DFT results

HSE06 hybrid DFT run on (10-10) trigonal MgCd3Zn2S6 surface (P31m), 12.0 Å film finished: surface energy = 0.34 J/m2
DFT (PBEsol) run on orthorhombic SiSO (I2_12_12_1) finished: bulk modulus = 30 GPa
HSE06 hybrid DFT run on tetragonal Al2PAs (I-42d) finished: calculated band gap = 2.17 eV
HSE06 hybrid DFT run on BaFe2H6 (P6/mmm), (10-11) surface, 12.3 Å film finished: calculated band gap = 0.00 eV
r2SCAN meta-GGA run on Ta5NbW6 (Immm), neutral Ta vacancy (site 1 of 3), 24-atom cell, from the pure elements finished: defect formation energy = 5.17 eV
r2SCAN meta-GGA run on trigonal MgCdZn2Se4 (P3m1), neutral Mg(Cd) center, 32-atom cell finished: calculated widest gap near the Fermi level = 1.827 eV, calculated gap between filled and empty levels = 1.827 eV
SevenNet-l3i5 (machine-learned potential) run on monoclinic TeOSe (P2_1/m), neutral Vac(Te) center, 24-atom cell, from the pure elements (remark: doubtful: it includes the strain energy of another functional's geometry) finished: defect formation energy = 1.00 eV
DFT (PBEsol) run on RhTeS2 (R-3m), (10-10) surface, 10.2 Å film finished: density of states within about 0.2 eV of the Fermi level = 0.384 states/eV per atom